First-principles data

Task: estimate the r²SCAN result for an additional iridium atom in the amorphous Y₂Si₂O₇ matrix (q = 0, cell-to-cell mean) (remark: a learned potential made the glass).
Answer: Bader charge of Ir (at the start of migration) -0.18 e, net spin moment (at the start of migration) 1 μB, distance from Ir to its nearest atom (at the start of migration) 1.98 Å and strain energy of the glass (at the start of migration) 2.77 eV

Task: estimate the r2SCAN+rVV10 result for the reaction Sn-O + HF → Sn-F + H-O of one molecule with one Sn-O bond in ZnSnO₃ (amorphous) (reacted structure, one 2.04 Å bond chosen as representative, attacked Sn (6 O), leaving O (2 Sn, 1 Zn, at 127° and 128° to the bond)) (remark: a learned potential made the glass; other bonds change too; the molecule falls apart with no barrier; the attacked bond doesn't fully break).
Answer: Bader charge of the attacked Sn 2.55 e, Bader charge of the leaving O -1.32 e, Bader charge of the molecule's F -0.78 e and Bader charge of the transferred H 0.64 e

Task: estimate the r2SCAN+rVV10 on r2SCAN geometries result for the recoil ejection of Cu from the surface of initially bare Cu(100), then modified (added Cl: 7.9 per nm²) (kick along the outward normal to the Cu atom, which has 8 Cu-Cu and 2 Cu-Cl bonds to the surface and lies 1.66 Å below the highest atom, 1.01 nm² cell at 0 K) (remark: the same calculation in r2SCAN missed its lab check on differences between elements' cohesive energies).
Answer: frozen-atom removal energy (to take neutral Cu far away with every atom frozen) 4.55 eV

Task: estimate the r2SCAN molecular dynamics result for one impact of a neutral 50 eV Ar atom on fluorinated monoclinic HfO2(-111), with 18.3 F per nm², after adding 6.1 HF per nm² (perpendicular incidence, target point 0.1 Å from the highest Hf, line 1.11 Å from F lying 1.6 Å above the top and 1.72 Å from F lying 1.2 Å above the top, substrate at 0 K) (remark: the total energy wasn't well conserved; one trajectory, not a mean).
Answer: kinetic energy of the atoms that stay (at the run's end, after 352 fs) 10.49 eV, gain in potential energy (at the run's end, after 352 fs) 14.48 eV and energy carried off by the damping that stands for the surrounding solid (at the run's end, after 352 fs) 10.26 eV

Q: What does r2SCAN+rVV10 give for CH₄/GaN(101̄0)-(NH₂,H) with one NH₂ on every top Ga and one H on every top N (molecularly adsorbed at 1.01 per nm²) (remark: not checked against measurements)?
A: The adsorption energy (negative if bound) is -0.17 eV.

Q: What does HISS give for a V_O–H pair near the amorphous SiO₂/β-Ga₂O₃(2̄01) heterointerface (at a depth of 1.0 Å inside the β-Ga₂O₃, measured from interface 1) (remark: one site in one model; a nearby site is lower; a lower state of another sort isn't counted; the passivant doesn't stay bonded at the defect; the defect moves or rebonds away from this site; not checked against measurements)?
A: The binding energy (positive if bound) relative to a free H atom (charge +2 before and after) is 4.05 eV.

Task: estimate the transition-state theory on rev-vdW-DF2//r2SCAN+rVV10 result for the reaction SiH3* → SiH2* + H* (decomposition of an adsorbed fragment; the group's H moves to a surface As atom that is three or more bonds from its site, and its Si atom bonds to a surface Ga atom that is two bonds from its site) at a threefold atom at the trench's edge and the dimer atom that it bears (Ga-SiH3 and As-H) on otherwise clean GaAs(001) with the β2(2×4) reconstruction (cell cross-section 2.55 nm² parallel to the surface) (remark: r2SCAN+rVV10 missed its lab check on barriers).
Answer: log10 of the rate constant of crossing the barrier in s⁻¹ (400 °C) 0.6, log10 of the rate constant of crossing the barrier in s⁻¹ (550 °C) 2.7 and log10 of the rate constant of crossing the barrier in s⁻¹ (700 °C) 4.2

Task: estimate the HSE06 on r2SCAN geometries result for a Zn atom (bonded to 4 O; 3.73 Å from the defect) at interstitial H (charge +1; as a hydroxyl; nearest metals Zn at 2.3 Å, Zn at 2.3 Å, Zn at 2.5 Å, Zn at 2.6 Å and Zn at 2.6 Å) in amorphous Ga-Zn-O with Ga:Zn = 1:5 (remark: such values missed their lab check; a learned potential made the glass; the sign means little, as η is near 1).
Answer: quadrupole coupling C_Q of ⁶⁷Zn -31.5 MHz

Q: What does ωB97M-V//ωB97X-D3(BJ) give for the bimolecular gas-phase exchange In(CH₃)₃ + GeH₄ → InH(CH₃)₂ + GeH₃CH₃ (remark: not checked against measurements)?
A: The activation enthalpy at 298 K (from separated reactants, singlet path) is 142.9 kJ/mol.

Q: What does r2SCAN on r2SCAN+rVV10 geometries give for a surface Al atom (bonded to F and 3 O; 1.5 Å below the adsorbate-free surface's top heavy atom) beside reacted SiHCl3 (split into Cl2HSi (on O) and Cl (on Al)) on amorphous Al2O3 with 7.2 F per nm² (coverage 0.90 per nm²) (remark: one small patch, and a learned potential made the glass; the surface is metastable, as it has a lower form; other products may be lower)?
A: The Bader charge of Al (ground state) is 2.50 e and the Bader charge of Al (with the core hole, counting its charge) is 2.98 e.

Q: What does r2SCAN+rVV10 give for an isolated silver adatom supported on monolayer hexagonal BN?
A: The distance to the nearest B atom (at the easiest hop's saddle) is 2.75 Å, the height above the clean surface's outermost atom (at the easiest hop's saddle) is 2.72 Å, the Bader charge (at the easiest hop's saddle) is 0.01 e and the magnitude of its Hirshfeld spin moment (at the easiest hop's saddle) is 0.85 μB.

Task: estimate the harmonic transition-state theory on optB88-vdW//rev-vdW-DF2 result for the reaction cyclo[CCHCHCHCHCH]* → cyclo[CCCHCHCHCH]* + H* on Ru/Si-terminated CsCl-type RuSi(110) precovered with 12.3 Si per nm² (0.97 nm² of surface per periodic cell) (remark: the same calculation in rev-vdW-DF2 missed its lab check on clean surfaces' barriers; the barrier may be too high, as the path starts above the reactants' lowest state; the surface itself rearranges).
Answer: log10 of the backward rate constant in s⁻¹ (300 °C, per site at unit coverages) 1.6

Q: What does harmonic transition-state theory on rev-vdW-DF2 give for the surface reaction Al(N(CH₃)₂)(C5H5)* → Al(N(CH₃)₂)* + C5H5* on CoAl(110) (Al/Co termination) (remark: this method missed its lab check on barriers; an adsorbate's ring lies on the surface, and has nearly left its metal)?
A: The log10 of the forward rate constant in s⁻¹ (200 °C) is 9.2, the log10 of the forward rate constant in s⁻¹ (300 °C) is 10.0 and the log10 of the forward rate constant in s⁻¹ (400 °C) is 10.6.

Q: What does harmonic transition-state theory on r2SCAN+rVV10//rev-vdW-DF2 give for SiH₂Cl₂* → SiHCl₂* + H* on δ-Ni₂Si(100) (axes b < a < c), Ni termination, 22.9 Ni per nm² precoverage (1.05 nm² of surface per periodic cell) (remark: the same calculation in rev-vdW-DF2 missed its lab check on clean surfaces' barriers; may include the slab's own magnetism; an adsorbed state may be short-lived; it may split as it lands; the saddle is mainly another motion than the bond's breaking)?
A: The log10 of the forward rate constant in s⁻¹ (200 °C) is 11.9, the log10 of the forward rate constant in s⁻¹ (300 °C) is 11.9 and the log10 of the forward rate constant in s⁻¹ (400 °C) is 12.0.

Task: estimate the r2SCAN+rVV10//rev-vdW-DF2 result for AlH3(N(CH3)3) adsorbed on Al/Sc-terminated Al3Sc(111) precovered with 2.5 (MeCp) per nm² (2.03 nm² of surface per periodic cell) (remark: the same calculation in rev-vdW-DF2 missed its lab check on clean surfaces; the surface itself rearranges; the layer rearranges into a higher form than its reference, and a lower one may exist; it may split as it lands; may include a further rebuilding of the surface).
Answer: adsorption energy (negative if bound) -0.93 eV

Task: estimate the r²SCAN result for a pair made of substitutional Be and substitutional O in cubic diamond (carbon) (charge -1, Cs symmetry, atom: the defect's O, with 2 C and 1 Be as neighbours).
Answer: single-atom (Einstein) wavenumber (stiffest axis, with all other atoms held) 776 cm-1, single-atom (Einstein) wavenumber (middle axis, with all other atoms held) 741 cm-1 and single-atom (Einstein) wavenumber (softest axis, with all other atoms held) 607 cm-1

Task: estimate the transition-state theory on PBEsol with r2SCAN+rVV10's prefactor result for a single Sb adatom at an A step (with a square microfacet) of Ir(111) (remark: the same calculation in r2SCAN+rVV10 missed its lab check on barriers).
Answer: rate per path of hopping on the terrace (25 °C) 8.6e+06 s⁻¹, rate per path of hopping on the terrace (100 °C) 1.1e+08 s⁻¹, rate per path of hopping on the terrace (250 °C) 1.8e+09 s⁻¹ and rate per path of hopping on the terrace (400 °C) 9e+09 s⁻¹

Q: What does LAK ΔSCF on r2SCAN geometries give for a Zn atom (neighbours O at 1.89, 2.04 and 2.08 Å; H at 1.64 Å; nearest metal In at 2.79 Å; 1.64 Å from the defect) at interstitial H (charge -1; as H on metal; nearest metals Zn at 1.6 Å, In at 2.1 Å, In at 2.6 Å, In at 3.0 Å and In at 3.4 Å) in amorphous InGaZnO_x (In/Ga/Zn molar ratio 2/1/2) (remark: not checked against measurements; a learned potential made the glass; usually not the lowest form at this charge; without the cell's charged background, about 0.2 eV higher per unit of positive charge)?
A: The core-level Zn 2p binding-energy shift (relative to its element's mean in the defect-free film) is -0.04 eV.

Q: What does LDA give for zinc blende GaN co-doped with 25% Be and 25% Zr on the cation sites (cell and ions relaxed to zero stress, single Ga₂₄Be₁₂Zr₁₂N₄₈ SQS cell) (remark: not checked against measurements)?
A: The lattice constant a is 4.452 Å.

Task: estimate the optB88-vdW//rev-vdW-DF2 result for the surface reaction SiH₂I₂* → SiH₂I* + I* over PtSi(011), Si-terminated, axes b < a < c, with a preadsorbed F density of 5.1 per nm² (1.58 nm² of surface per periodic cell) (remark: the same calculation in rev-vdW-DF2 missed its lab check on clean surfaces' barriers; it may split as it lands; the barrier may be too high, as the path starts above the reactants' lowest state; the surface itself rearranges; the layer rearranges into a higher form than its reference, and a lower one may exist).
Answer: activation barrier from the adsorbed reactant 1.02 eV

Task: estimate the B3LYP-D4/C-PCM result for the Si(OSiH₃)(OH)₂-OSiH₃ cluster (model of SiO₂) at the intermediate of its aqueous Si-O bond cleavage by water (no further explicit waters, etchant at 1 mol/L, associative path; at this point: adduct).
Answer: Si-O distance (bond to the leaving group) 1.716 Å

Q: What does PBEsol on HSE06 geometries give for a pair made of substitutional P on the C site and substitutional vanadium on the Si site in 4H-carborundum (space group No. 186) (4H polytype, charge 0, spin 1, on the quasi-cubic site of C and the quasi-cubic site of Si, about C3v symmetry, nucleus: C with 4 Si at 1.93 to 1.94 Å and 1 V at 2.47 Å, 2.47 Å from the atom with the most spin)?
A: The isotropic ¹³C hyperfine coupling a is -2.66 MHz, the axial ¹³C hyperfine coupling b (A∥ = a + 2b) is -0.02 MHz and the net spin on the atom (in its Voronoi cell) is 0.033 electrons.

Task: estimate the PBEsol on rescaled r2SCAN geometries result for a suspended (100)-oriented film, 0.85 nm in thickness, of dimolybdenum nitride (space group No. 141) (4-layer slab at 300 K, current in the [001] direction) (remark: not checked against measurements).
Answer: ballistic conductance per width 4.71 G₀/nm, ballistic conductance per cross-sectional area 0.432 ×10¹⁵ S/m², ratio to the bulk's ballistic conductance per area 0.484 and ratio to the bulk's conductivity (at the same constant relaxation time) 0.279

Task: estimate the RPBE//rev-vdW-DF2 result for AlH(CH₃)₂ adsorbed on the Cl-precovered (5.9 nm⁻²), Al/Rh-terminated RhAl(110) surface (1.01 nm² of surface per periodic cell) (remark: the same calculation in rev-vdW-DF2 missed its lab check on clean surfaces; a bond is so stretched that an adsorbate may be little more than its pieces; the layer rearranges into a higher form than its reference, and a lower one may exist; it may split as it lands).
Answer: adsorption energy (negative if bound) -0.97 eV and change in adsorption energy from the clean surface (positive if weaker) 0.72 eV